DFT (r2SCAN) run on ScV2Al20 (space group Fd-3m) finished: plasma energy = 2.61 eV, v_F,rms = 3.71 ×10⁵ m/s, ρ_0 × λ = 29.9 ×10⁻¹⁶ Ω m²
DFT (r2SCAN) run on SnInPtCa (space group Amm2, #38) finished: plasma energy = 4.18 eV, v_F,rms = 7.09 ×10⁵ m/s, ρ_0 × λ = 21.5 ×10⁻¹⁶ Ω m², plasma frequency along the direction where it is lowest = 3.70 eV, max. plasma freq. = 4.82 eV, ρλ product along the best axis = 16.1 ×10⁻¹⁶ Ω m²
DFT (r2SCAN) run on ScNi4Cd (space group F-43m) finished: plasma energy = 3.85 eV, v_F,rms = 3.52 ×10⁵ m/s, ρ_0 × λ = 12.1 ×10⁻¹⁶ Ω m²
DFT (r2SCAN) run on Ir7Mn (space group Fm-3m, #225) finished: plasma energy = 6.91 eV, v_F,rms = 5.77 ×10⁵ m/s, ρ_0 × λ = 6.53 ×10⁻¹⁶ Ω m²